Task: estimate the DFT-PBEsol result for an arsenic dopant on a tin site in intermetallic MgMnSn (P4/nmm, #129) (1/8 substitution).
Answer: density of states within about 0.4 eV of the Fermi energy 0.587 states/eV per atom, spin polarisation near the Fermi level -19.37 %, net spin magnetisation per cell 17.34 Bohr magnetons and largest local magnetic moment (spin contribution) 2.377 Bohr magnetons

Task: estimate the DFT-r2SCAN result for a neutral nitrogen-on-carbon antisite defect (site 2 of 2) in Ta₄WC₂N₃ (Cm, #8) (30 atoms per supercell).
Answer: density of states within about 0.4 eV of the Fermi energy 0.275 states/eV per atom

Q: What does DFT-PBEsol give for Mo substituting for V in Zr2V3Ir (R-3m) (1 in 12) (remark: doubtful: the average over energy may be far from the value at the Fermi level itself, and can even change the other way)?
A: The density of states within about 0.4 eV of the Fermi energy is 0.877 states/eV per atom.

Task: estimate the r2SCAN+SOC result for a vanadium dopant on a silver site in L1₂-ordered Pt₃Ag (1/8 substitution).
Answer: density of states within about 0.4 eV of the Fermi energy 0.889 states/eV per atom

Task: estimate the DFT-r2SCAN result for a neutral zirconium vacancy (site 3 of 3) in Hf₂Zr₅C₇ (hafnium zirconium carbide) (R-3m, #166) (42 atoms per supercell).
Answer: density of states within about 0.4 eV of the Fermi energy 0.264 states/eV per atom

Task: estimate the DFT-r2SCAN result for intermetallic In₁₂SnBi₃ (P4/mmm, #123) (remark: doubtful).
Answer: density of states within about 0.4 eV of the Fermi energy 0.447 states/eV per atom

Task: estimate the DFT-r2SCAN result for YSi3 (I4/mmm).
Answer: density of states within about 0.4 eV of the Fermi energy 0.352 states/eV per atom

Task: estimate the DFT-r2SCAN result for AuInSb (gold indium antimonide) (F-43m, #216).
Answer: density of states within about 0.4 eV of the Fermi energy 0.509 states/eV per atom

Q: What does DFT (LDA) give for Ag4In (I4/m)?
A: The density of states within about 0.4 eV of the Fermi energy is 0.282 states/eV per atom.

Task: estimate the DFT-PBEsol result for a neutral tantalum vacancy (site 1 of 2) in intermetallic Ta₃Mo (Immm, #71) (36 atoms per supercell).
Answer: density of states within about 0.4 eV of the Fermi energy 1.026 states/eV per atom

Task: estimate the DFT-HSE06 result for a cadmium dopant on a platinum site in L11 PtCu (R-3m, #166) (25% Cd substitution).
Answer: density of states within about 0.4 eV of the Fermi energy 0.310 states/eV per atom

Q: What does HSE12 give for a neutral Au vacancy (next to 1 Au and 2 Ga) in Sr2Au3Ga (Pmm2) (24-atom cell)?
A: The density of states within about 0.4 eV of the Fermi energy is 0.415 states/eV per atom.

Task: estimate the r2SCAN+SOC result for Mg₃Ru₃Ga₂B (magnesium ruthenium gallium boride) (P31m, #157).
Answer: density of states within about 0.4 eV of the Fermi energy 0.500 states/eV per atom

Task: estimate the DFT-PBEsol result for a titanium dopant on a molybdenum site (8-fold site) in intermetallic Ta₄W₂Mo₃ (P-3m1, #164) (1/12 substitution).
Answer: density of states within about 0.4 eV of the Fermi energy 0.684 states/eV per atom

Q: What does r2SCAN+D3(BJ)-ATM give for Nb4ZnC2P (P-6m2)?
A: The density of states within about 0.4 eV of the Fermi energy is 0.314 states/eV per atom.

Q: What does DFT (LDA) give for a sulfur dopant on a selenium site in YScSe₂ (yttrium scandium selenide) (R-3m, #166) (1/14 substitution)?
A: The density of states within about 0.4 eV of the Fermi energy is 0.528 states/eV per atom.